First-principles data

1. gaseous Cr(PF3), name: (trifluorophosphine)chromium: B2GP-PLYP-D3(BJ)//ωB97X-D3(BJ) (remark: not checked against measurements) VIE 6.07 eV, first adiabatic ionization energy 5.94 eV, EA_vert 0.31 eV, electron affinity (adiabatic) 0.64 eV, negative-ion vertical detachment energy 0.79 eV